| compound | theory | result |
|---|---|---|
| R-3m LiCoO2(0001) on I-42d CuGaSe2(103) | r²SCAN+rVV10 | work per unit area to separate the interface into two free surfaces 0.424 J m-2; shortest nearest-neighbour distance across the interface 2.55 Å; interface dipole (ID) -2.77 eV |
| P-3m1 HfSe2(0001) on R-3c Al2O3(0001) | r²SCAN+rVV10 | work per unit area to separate the interface into two free surfaces 0.437 J m-2; shortest nearest-neighbour distance across the interface 2.83 Å; interface dipole (ID) -0.513 eV |
| trigonal SrZn2As2(10-11) deposited on SnSe(010) (Cmcm) | r²SCAN+rVV10 | work per unit area to separate the interface into two free surfaces 0.590 J m-2; shortest nearest-neighbour distance across the interface 2.74 Å; interface dipole (ID) -0.272 eV |
| rhombohedral KNO3(11-20) deposited on tetragonal MgF2(110) | r²SCAN+rVV10 | work per unit area to separate the interface into two free surfaces 0.851 J m-2; shortest nearest-neighbour distance across the interface 2.13 Å; interface dipole (ID) -1.80 eV |
| R-3m SrNiF6(11-20) on C2/m Ga2O3(100) | r²SCAN+rVV10 | work per unit area to separate the interface into two free surfaces 0.380 J m-2; shortest nearest-neighbour distance across the interface 2.30 Å; interface dipole (ID) 0.383 eV |
| tetragonal FePt(101) deposited on trigonal Ta2C(0001) | r²SCAN+rVV10 | work per unit area to separate the interface into two free surfaces 5.11 J m-2; shortest nearest-neighbour distance across the interface 2.55 Å; work function of the film minus that of the substrate -0.196 eV |
| orthorhombic GeSe(100) deposited on orthorhombic BeAl2O4(100) | r²SCAN+rVV10 | work per unit area to separate the interface into two free surfaces 1.10 J m-2; shortest nearest-neighbour distance across the interface 2.06 Å; interface dipole (ID) 0.248 eV |
| F-43m GaAs(110) on Fm-3m NaCl(110), fit 3 | r²SCAN+rVV10 | work per unit area to separate the interface into two free surfaces 0.651 J m-2; shortest nearest-neighbour distance across the interface 2.56 Å; interface dipole (ID) 1.48 eV |